## second transition state in the aqueous cleavage of the Si-O bond of Si(OCH3)2(CH2OC(O)(C(CH3)(=CH2)))-OCH3 by OH⁻, 3 further explicit waters, etchant at 1 mol/L, associative path; at this point: Si-O breaks and 2 H transfers
B3LYP-D4/C-PCM results
silicon–oxygen separation along the bond to the leaving group: 2.521 angstrom
imaginary-mode frequency ν_i (magnitude): 82 cm-1

## Si–N bond scission by aqueous HF in the presence of H₃O⁺ for the SiH₃–NHSiH₃ cluster model of H-rich SiN_x or polysilazane, extra explicit H2O: 3, etchant: 1 mol/L, preassociated, mechanism: associative
DLPNO-CCSD(T)/CBS//B3LYP-D4 plus ωB97M-V/SMD solvation results
remark: this method missed its lab check
Gibbs free energy of the reactant complex relative to the separated reactants at 25 °C: 16.5 kJ/mol
G_rel of the Si–F bond-forming, H-transfer transition state TS1 (25 °C, zero at separated reactants): 26.5 kJ/mol
Gibbs free energy change for forming the intermediate adduct from the separated reactants at 25 °C: -26.6 kJ/mol
ΔG‡(TS2) with respect to the separated reactants for Si–N bond scission at 25 °C: -13.5 kJ/mol
ΔG(separated reactants → product complex) at 25 °C: -54.6 kJ/mol

## amorphous SiO2 with 4.1 OH per nm², inhibitor layer of aniline (bound by aniline + OH* → C6H6N* + H2O), 1.45 nm² cell
r²SCAN+rVV10 results
remark: this method missed its lab check on layers' densities and losses; one patch of a glass that a learned potential made; the slab has a lower form; this layer may not form
stepwise reaction energy per added molecule for a coverage increase from 0 to 0.7 molecules/nm²: 0.11 eV
stepwise reaction energy per added molecule for a coverage increase from 0.7 to 1.4 molecules/nm²: 0.14 eV
stepwise reaction energy per added molecule for a coverage increase from 1.4 to 2.1 molecules/nm²: 0.16 eV
stepwise reaction energy per added molecule for a coverage increase from 2.1 to 2.8 molecules/nm²: 0.30 eV

## gas-phase ion-pair formation e⁻ + GeMe3(NHtBu) → GeMe3⁻ + NHtBu⁺ (rearranged) + e⁻
r²SCAN-D4//ωB97X-D3(BJ) results
remark: not checked against measurements
thermochemical onset at 0 K: 7.15 eV